Q: What does HSE06 give for Ba3Zn2Ge2 (Immm)?
A: The theoretical E_gap is 0.0 eV.

Task: estimate the HISS+SOC result for a (010)-oriented surface of BiNbO₄ (C2/c, monoclinic) (11.2 Å thick film).
Answer: theoretical E_gap 3.9 eV
Experimentally, bulk BiNbO4 (phase not stated) has a band gap of 3.5 eV.

Task: estimate the HSE06 result for Pd8AgTe2 (C2/m).
Answer: theoretical E_gap 0.0 eV

Task: estimate the TASK result for NaAgN₂O₄ (Fdd2, orthorhombic).
Answer: theoretical E_gap 2.5 eV

Q: What does HSE12 give for Mn₄PdNi₅ (Pmmm, orthorhombic) (remark: doubtful: it relaxed to a cell whose proportions differ from the given one's by over 8%)?
A: The theoretical E_gap is 0.0 eV.

Q: What does WC give for LiCuAg₂ZrSe₄ (P-42m, tetragonal)?
A: The theoretical E_gap is 1.2 eV.

Task: estimate the r2SCAN result for Sc₃Se (I-4, tetragonal).
Answer: theoretical E_gap 0.0 eV

Task: estimate the r²SCAN+D4 result for a (11-20)-oriented surface of CuInO₃ (R3m, rhombohedral) (10.2 Å thick film) (remark: doubtful: the cells may differ in a second way, such as a distortion that only some of them made, so their differences needn't come from the stated change).
Answer: theoretical E_gap 0.4 eV

Task: estimate the GW (G₀W₀@PBEsol) result for ScGaAlInN4 (Pm).
Answer: theoretical E_gap 2.8 eV

Q: What does HSE06 give for a (10-10)-oriented surface of Mg₆RhBi₂ (P-62m, hexagonal) (7.0 Å thick film)?
A: The theoretical E_gap is 0.0 eV.

Q: What does LDA give for a (001)-oriented slab of Fe₃Co₄ (thickness ≈ 10 Å, indexed as {100} in the underlying cubic cell, Pd substituted for the outermost Co)?
A: The theoretical E_gap is 0.0 eV.

Q: What does HSE06 give for the (111) surface of Mn2Rh6B (Fm-3m) (8.9 Å film)?
A: The theoretical E_gap is 0.0 eV.

Task: estimate the MS1 result for a (100)-oriented surface of TaVO₅ (P4/n, tetragonal) (3.4 Å thick film) (remark: doubtful: the cell's symmetry or starting geometry may have kept it from a lower structure).
Answer: theoretical E_gap 0.7 eV

Q: What does HISS+SOC give for SnZrBr₆ (C2/m, monoclinic)?
A: The theoretical E_gap is 2.9 eV.

Q: What does HSE06 give for the (010) surface of Pb5Se4Te (Immm) (9.3 Å film)?
A: The theoretical E_gap is 1.2 eV.

Task: estimate the HSEsol result for a (010)-oriented surface of Ba₃Sc₂Bi₄ (C2/m, monoclinic) (9.9 Å thick film) (remark: doubtful: the k-mesh, or the interpolation on it, may be too coarse).
Answer: theoretical E_gap 0.9 eV

Q: What does HSE06 give for a (010)-oriented surface of ordered Ga₀.₅Al₀.₅P₀.₅Sb₀.₅ (Cm, monoclinic) (8.2 Å thick film)?
A: The theoretical E_gap is 1.7 eV.

Task: estimate the HSEsol result for a (11-20)-oriented slab of SrHgO₂ (≈12 Å thick, Hg → Zn substitution at the outermost Hg sites).
Answer: theoretical E_gap 3.7 eV

Task: estimate the HSE12 result for a (11-20)-oriented surface of Ti₂RhC (R-3m, rhombohedral) (4.4 Å thick film).
Answer: theoretical E_gap 0.0 eV

Task: estimate the HSE03 result for a (10-10)-oriented surface of Y₃Cu₂In₃ (P-62m, hexagonal) (12.9 Å thick film).
Answer: theoretical E_gap 0.0 eV

Q: What does HSE06 give for La₄Pd₄ZnSn₃ (Pm, monoclinic)?
A: The theoretical E_gap is 0.0 eV.

Task: estimate the mTASK result for Na₂MnH₆ (Fm-3m, cubic).
Answer: theoretical E_gap 4.3 eV

Q: What does r2SCAN give for a (110)-oriented surface of K₂ZrF₆ (C2/c, monoclinic) (11.3 Å thick film)?
A: The theoretical E_gap is 6.6 eV.

Q: What does HSE06 give for ordered MgSe₀.₁S₀.₁Te₀.₈ (C222, orthorhombic)?
A: The theoretical E_gap is 3.0 eV.